Simulation summary

clean bixbyite In2O3(111) surface, etch step HF(g) → F (on 2 In) + H (on 1 O) (HF splitting its H-F bond, starting over In and O), 1.78 nm² cell / r²SCAN+rVV10 / slab HOMO energy vs. vacuum before the reaction step: -6.52 eV / E_LUMO (slab, before reaction, vs. vacuum): -5.14 eV / dipole change Δμ per cell along the outward surface normal (adsorbed-product state minus starting surface): 0.13 e Å
amorphous Si3N4 with 4.3 NH2 and 4.3 NH per nm², etch step (*N)2(*NH)Si(NH2) + HF(g) → (*N)2(*NH)SiF + NH3(g) (HF replacing NH2), at the Si that starts bonded to N at 1.71, N at 1.71, N at 1.81 and N at 1.85 Å, whose 1.71 Å bond breaks, 1.16 nm² cell / r²SCAN+rVV10 (remark: one patch of a glass that a learned potential made; one site of one small amorphous model; the surface is metastable, as it has a lower form) / slab HOMO energy vs. vacuum before the reaction step: -4.52 eV / E_LUMO (slab, before reaction, vs. vacuum): -0.78 eV
α-cristobalite SiO2 cut along the (101) plane and hydroxylated to 4.9 Q³ Si–OH groups per nm², etch step (*O)2(*S)SiF + HF(g) + H2O(g) → (*O)2SiF2 + *SH + H2O(g) (HF breaking the Si-S back bond, with H2O as the proton's relay; S in place of one of the site's O neighbours), 1.63 nm² cell / r²SCAN+rVV10 / slab HOMO energy vs. vacuum before the reaction step: -7.27 eV / E_LUMO (slab, before reaction, vs. vacuum): -1.59 eV / Δμz per cell (TS − initial surface, z pointing out of the surface): 0.16 e Å
slab of Si(111) whose top-layer atoms are each capped with one H, etch step (*Si)3Si• + COF2(g) → (*Si)3SiF + COF(g) (the dangling bond taking F from COF2), 1.15 nm² cell / r²SCAN+rVV10 (remark: its k-points omit Γ, so the gap may be too wide) / slab HOMO energy vs. vacuum before the reaction step: -5.06 eV / E_LUMO (slab, before reaction, vs. vacuum): -3.95 eV / vacuum-aligned highest occupied level of the product slab, free of gaseous products: -5.25 eV
H-covered Si0.5Ge0.5(100) surface (2×1, 1 H on each dimer atom), etch step (*Si)GeH3 → *SiH + GeH2(g) (GeH2 leaving; once the site has reacted with 2 H2), at the Ge that starts bonded to H at 1.53, H at 1.53, H at 1.54 and Si at 2.39 Å, whose 1.53 Å bond breaks, whose 2.39 Å bond breaks, 1.22 nm² cell / r²SCAN+rVV10 (remark: its k-points omit Γ, so the gap may be too wide; one random arrangement of the alloy) / slab HOMO energy vs. vacuum before the reaction step: -5.09 eV / E_LUMO (slab, before reaction, vs. vacuum): -3.30 eV
amorphous HfO2 with 6.7 OH per nm², full inhibitor layer of imidazole (bound by imidazole + OH* → C3H3N2* + H2O), 1.19 nm² cell, 3.3 molecules per nm² / r²SCAN+rVV10 (remark: one patch of a glass that a learned potential made; the full layer is unfavourable at 200 °C and 100 Pa) / highest occupied level of the slab relative to vacuum: -5.41 eV / lowest unoccupied state of the slab, referenced to vacuum: -1.45 eV
originally adsorbate-free Ge(100) with buckled dimer rows in p(2×2) order, with 6.3 HF nm⁻² added by adsorption, 1.28 nm² cell / HSE06//r²SCAN+rVV10 (remark: a rebuilt layer, which a real surface needn't reach; r2SCAN+rVV10 missed its lab check on level shifts) / valence band maximum of the slab relative to vacuum: -6.12 eV / absolute conduction band edge energy of the slab (vacuum scale): -4.27 eV
initially bare diamond(100), with symmetric dimers (2×1), after adsorbing 19.8 F per nm², 1.01 nm² cell / HSE06//r²SCAN+rVV10 (remark: a rebuilt layer, which a real surface needn't reach; r2SCAN+rVV10 missed its lab check on level shifts; r2SCAN+rVV10's magnetism here may be an artefact; this coverage is unstable against its neighbours, or a lower structure was missed) / valence band maximum of the slab relative to vacuum: -8.32 eV / absolute conduction band edge energy of the slab (vacuum scale): -5.00 eV
hydroxylated monoclinic ZrO2(-111), with 4.5 bridging OH per nm², after replacing 4.5 OH per nm² by Br, 1.33 nm² cell / HSE06//r²SCAN+rVV10 / valence band maximum of the slab relative to vacuum: -7.68 eV / absolute conduction band edge energy of the slab (vacuum scale): -3.40 eV
CoO(100) at zero adsorbate coverage, 1.42 nm² cell / HSE06-D3(BJ)//r²SCAN+rVV10 / valence band maximum of the slab relative to vacuum: -5.07 eV / absolute conduction band edge energy of the slab (vacuum scale): -1.96 eV
initially pristine wurtzite-phase ZnO (10-10) after 1 O → 2 Cl exchange at 4.5 O per nm², 1.34 nm² cell / HSE06//r²SCAN+rVV10 (remark: a rebuilt layer, which a real surface needn't reach) / valence band maximum of the slab relative to vacuum: -7.35 eV / absolute conduction band edge energy of the slab (vacuum scale): -4.84 eV
clean Si(001)-2×1, strained by −1.5% in its plane, neutral C atom on Si's site, 2.29 nm² cell / r²SCAN+rVV10 (remark: its k-points omit Γ, so the gap may be too wide) / highest occupied level of the slab (with C in the fourth atomic layer (between the dimer rows), relative to vacuum): -5.33 eV / lowest unoccupied level of the slab (with C in the fourth atomic layer (between the dimer rows), relative to vacuum): -4.71 eV / highest occupied level of the slab (with C in the fourth atomic layer (under a dimer row), relative to vacuum): -5.30 eV / lowest unoccupied level of the slab (with C in the fourth atomic layer (under a dimer row), relative to vacuum): -4.70 eV
α-Al2O3(0001) (initially bare) at a coverage of 2.9 HF/nm², 1.37 nm² cell / r²SCAN+rVV10 / valence band maximum of the slab relative to vacuum: -8.48 eV / absolute conduction band edge energy of the slab (vacuum scale): -3.42 eV
H-covered Si(001)-2×1, neutral Sn atom on Si's site, 2.36 nm² cell / r²SCAN+rVV10 (remark: its k-points omit Γ, so the gap may be too wide) / highest occupied level of the slab (with Sn in the sixth atomic layer, relative to vacuum): -5.01 eV / lowest unoccupied level of the slab (with Sn in the sixth atomic layer, relative to vacuum): -3.66 eV / highest occupied level of the slab (with Sn in the ninth atomic layer, relative to vacuum): -5.01 eV / lowest unoccupied level of the slab (with Sn in the ninth atomic layer, relative to vacuum): -3.66 eV
uncovered MgO (100) crystal face, etch step *OH + *OH → *O + H2O(g) (H2O forming from OH and a neighbouring OH; once the site has reacted with 2 HCl), 1.41 nm² cell / r²SCAN+rVV10 (remark: the initial surface may have a lower form) / slab HOMO energy vs. vacuum before the reaction step: -6.76 eV / E_LUMO (slab, before reaction, vs. vacuum): -2.85 eV
clean InP(110) surface, reaction Ga(CH3)3(g) → Ga(CH3)2* + CH3* (dissociative adsorption; Ga(CH3)2 goes to the P atom and CH3 to the In atom) at two bonded surface atoms (bare In and bare P), 1.47 nm² cell / r²SCAN+rVV10 (remark: its k-points omit Γ, so the gap may be too wide) / slab HOMO energy vs. vacuum before reaction: -5.61 eV / pre-reaction slab LUMO (vs. vacuum): -3.66 eV
monolayer MoS2, 1.40 nm² cell / r²SCAN+rVV10 / valence band maximum of the slab relative to vacuum: -6.16 eV / absolute conduction band edge energy of the slab (vacuum scale): -4.40 eV